| Formula | System | Functional | Remark | Initial-state Ga 1s binding-energy shift (relative to its element's mean in the defect-free film) [eV] | Initial-state Ga 1s binding-energy shift (relative to the same atom without the defect) [eV] |
|---|---|---|---|---|---|
| InGaZnO4 in the amorphous state | Ga atom (with a share of the trapped electrons; neighbours O at 1.96, 2.05 and 2.11 Å; nearest metal Zn at 2.54 Å; 3.35 Å from the defect) at an O vacancy (charge 0; the missing O was bonded to 2 Ga and 1 Zn; nearest metals Ga at 1.1 Å, Zn at 2.1 Å, Ga at 2.8 Å, Ga at 3.0 Å and Ga at 3.2 Å) | r2SCAN | not checked against measurements; a learned potential made the glass; with the core hole its sign may differ | 0.19 | 0.26 |